crystal  symmetry  method  room-temperature resistivity [μΩ-cm]
intermetallic YZr2Rh3  P4/mmm, tetragonal  PBEsol  28.6
LaY2Al9  R-3m  PBEsol  33.7
intermetallic TiCuGaAl  Pmmm, orthorhombic  PBEsol  11.7
BBaCu2P  I4mm, tetragonal  PBEsol  38.6
Y2InO  R-3m  PBEsol  24.2
ScNiZn4  P-6m2  r²SCAN  34.6
In3SbTe2  P-3m1, trigonal  PBEsol  15.1
palladium silver sulfide (Pd5AgS)  P4/mmm, tetragonal  PBEsol  15.9
tantalum niobium vanadium nitride (Ta3NbV2N6)  P-6, hexagonal  r²SCAN  18.2
yttrium telluride (YTe)  P4/nmm, tetragonal  PBEsol  30.3
AgAl7  P2/m  r²SCAN  5.9
intermetallic Cu3In  P63/mmc, hexagonal  PBEsol  5.3